{"compound": "monolayer α-In2Se3 (tetrahedral side up) atop monolayer α-In2Se3 (tetrahedral side down) in the AbBcA BaCcB arrangement", "system": "P⊥ = 0.5 GPa, sites bottom → top, anions uppercase", "method": "HSE06 on r²SCAN+rVV10 geometries", "remark": "not checked against measurements; a layer's own planes slip at some shifts, so it may keep its form only by symmetry", "E_VBM − E_vac(top) at 0.33 of the way from Γ to M [eV]": -5.484, "layer 1 contribution to the VBM (layers counted from the bottom) [%]": 54, "layer 2 contribution to the VBM (layers counted from the bottom) [%]": 46, "conduction band minimum at Γ relative to the top vacuum level [eV]": -4.126, "CBM weight on layer 1 from the bottom [%]": 49, "CBM weight on layer 2 from the bottom [%]": 51}
{"compound": "amorphous indium gallium zinc oxide with an atomic ratio of In:Ga:Zn = 4:1:1", "system": "In atom (bonded to 5 O; to 6 O without the defect; 2.35 Å from the defect) at an O vacancy holding one H (charge +1; as H on metal; the missing O was bonded to 3 In and 1 Zn; nearest metals Zn at 1.9 Å, In at 2.1 Å, In at 2.2 Å, In at 2.4 Å and In at 3.6 Å)", "method": "HSE06 on r²SCAN geometries", "remark": "such values missed their lab check, which had only other elements; a learned potential made the glass; the sign means little, as η is near 1", "C_Q (e²qQ/h) of ¹¹⁵In [MHz]": -199}
{"compound": "a-InGaZnO4 model prepared by cooling at 270 K/ps", "system": "O atom (bonded to 2 In and 2 Ga at 1.90 to 2.30 Å), defect-free, melt-quenched sample 5", "method": "DFT (r2SCAN)", "remark": "such values missed their lab check; a learned potential made the glass", "¹⁷O NMR quadrupolar coupling parameter C_Q [MHz]": -1.22, "asymmetry parameter η of the electric field gradient tensor": 0.32}
{"compound": "amorphous carbon hydrogenated to 36 at.% H (model composition C96H54)", "system": "one NO molecule, transition structure at the limiting constriction of one cell, ring size 17 (all C), centered 1.46 Å from the closest atom of the pristine network, guest–host d_min = 1.98 Å for N···H", "method": "r²SCAN+rVV10", "remark": "the glass is a bond-switching model; the search can miss sites where the gas takes an electron or reacts; a lower path may be missing", "highest harmonic frequency of the guest (host atoms fixed) [1/cm]": 1790, "2nd highest harmonic frequency of the guest (host atoms fixed) [1/cm]": 350, "ω_harm of the guest (3rd highest mode, fixed host) [1/cm]": 260, "harmonic vibrational frequency of the guest's 4th highest mode with the glass atoms frozen [1/cm]": 230, "harmonic vibrational frequency of the guest's 5th highest mode with the glass atoms frozen [1/cm]": 200}